Computed values

Compound  System  Functional  Remark  Result
V_O–NH complex near the a-HfO2/monolayer WSe2 interface  2.0 Å into the amorphous HfO2 from interface 1  HSE06+D3(BJ)  one site in one model  net spin magnetic moment in charge state 0 0.00 Bohr magnetons
fluorinated (-111) surface of monoclinic ZrO2 with 18.0 F atoms per nm²  reaction ZrI3* + F* + HI(g) → ZrI4* + HF(g) at a top Zr atom (originally bonded to 6 F; already out on the surface, 6.4 Å from its lattice site), in a rebuilt form of the surface, 1.33 nm² cell  HSE06-D3(BJ)//r2SCAN+rVV10  not checked against measurements; a state may be metastable; includes a rearrangement of the surface; the surface has many rebuilt forms, and lower ones may exist; the surface is metastable, as it has a lower form  reaction energy of ligand uptake 0.18 eV